According to r2SCAN on HSE06 geometries, As on Zr's site in monoclinic ZrO2 (P21/c) (charge 0, spin 1/2, about C1 symmetry, nucleus: O with 1 As at 2.15 Å and 3 Zr at 2.18 to 2.33 Å, 2.15 Å from the atom with the most spin) (remark: this charge is never the stable one; in a test radical the isotropic part was over 25% off the all-electron value) has a ¹⁷O isotropic hyperfine coupling constant of -64.0 MHz and an anisotropic ¹⁷O hyperfine coupling constant b (A∥ = a + 2b) of -27.2 MHz.

According to r2SCAN on HSE06 geometries, the (Ti_Hf–V_O) defect complex in monoclinic hafnia (P21/c) (charge 0, spin 1, on the O site with 3 Hf at a mean 2.08 Å, about C1 symmetry, nucleus: O with 4 Hf at 2.12 to 2.32 Å, 4.33 Å from the atom with the most spin) (remark: in a test radical the isotropic part was over 25% off the all-electron value) has a ¹⁷O isotropic hyperfine coupling constant of -6.63 MHz and an anisotropic ¹⁷O hyperfine coupling constant b (A∥ = a + 2b) of -1.96 MHz.

At the HSE06 level, an In_Al center in α-aluminum oxide (charge -1, spin 1/2, about C3 symmetry, nucleus: O with 3 Al at 1.82 to 1.93 Å and 1 In at 2.34 Å, 2.34 Å from the atom with the most spin, mean of 3 alike) (remark: this charge is never the stable one) shows a ¹⁷O isotropic hyperfine coupling constant of -32.1 MHz, an anisotropic ¹⁷O hyperfine coupling constant b (A∥ = a + 2b) of -3.19 MHz, a ¹⁷O NQCC of 2.47 MHz, a η_EFG of 0.81, an atomic spin population (Voronoi partitioning) of 0.024 electrons and a s-orbital spin population in the atom's PAW sphere of 0.003 electrons.

At the PBEsol on HSE06 geometries level, a Cr_Si center in quartz (silica) (P3221) (charge -2, spin 2, about C2 symmetry, nucleus: O with 1 Si at 1.55 Å and 1 Cr at 1.97 Å, 1.97 Å from the atom with the most spin, mean of 2 alike) shows a ¹⁷O isotropic hyperfine coupling constant of -0.67 MHz, an anisotropic ¹⁷O hyperfine coupling constant b (A∥ = a + 2b) of -0.97 MHz, a ¹⁷O NQCC of -2.31 MHz and an atomic spin population (Voronoi partitioning) of 0.076 electrons.

According to PBEsol on HSE06 geometries, a vacancy of Hf in HfZrO4 (Pc) (polar orthorhombic phase, Hf and Zr in alternate (001) planes, charge -1, spin 1/2, about C1 symmetry, nucleus: O with 1 O at 1.32 Å, 1 Hf at 2.26 Å and 1 Zr at 2.42 Å, 1.32 Å from the atom with the most spin) (remark: the state is in doubt) has a ¹⁷O isotropic hyperfine coupling constant of -22.3 MHz, an anisotropic ¹⁷O hyperfine coupling constant b (A∥ = a + 2b) of -57.0 MHz, a ¹⁷O NQCC of -13.3 MHz and an atomic spin population (Voronoi partitioning) of 0.336 electrons.

At the HSE06 level, the (V_O–V_Zn) defect complex in wurtzite zinc oxide (P63mc) (charge +1, spin 1/2, about C1 symmetry, nucleus: O with 4 Zn at 1.95 to 1.98 Å, 3.02 Å from the atom with the most spin) shows a ¹⁷O isotropic hyperfine coupling constant of -4.36 MHz, an anisotropic ¹⁷O hyperfine coupling constant b (A∥ = a + 2b) of -6.09 MHz, a ¹⁷O NQCC of -0.63 MHz, a η_EFG of 0.33, an atomic spin population (Voronoi partitioning) of 0.033 electrons and a s-orbital spin population in the atom's PAW sphere of 0.001 electrons.

According to DD-PBE0 on HSE06 geometries, an Al_Ti center in rutile titanium dioxide (charge 0, spin 1/2, about C1 symmetry, nucleus: O with 3 Ti at 1.95 to 1.96 Å, 2.73 Å from the atom with the most spin, mean of 2 alike) has a ¹⁷O isotropic hyperfine coupling constant of -2.93 MHz, an anisotropic ¹⁷O hyperfine coupling constant b (A∥ = a + 2b) of -4.49 MHz, a ¹⁷O NQCC of 1.55 MHz and an atomic spin population (Voronoi partitioning) of 0.025 electrons.

According to r2SCAN on HSE06 geometries, Zn on Ga's site in InGaZnO4 (P2/m) (Ga and Zn ordered in rows, charge +1, spin 1, about Cs symmetry, nucleus: O with 2 Ga at 1.91 to 2.15 Å and 2 Zn at 1.97 to 2.01 Å, 2.61 Å from the atom with the most spin, mean of 2 alike) (remark: a mean over unlike nuclei or directions; in a test radical the isotropic part was over 25% off the all-electron value) has a ¹⁷O isotropic hyperfine coupling constant of -3.37 MHz and an anisotropic ¹⁷O hyperfine coupling constant b (A∥ = a + 2b) of -4.87 MHz.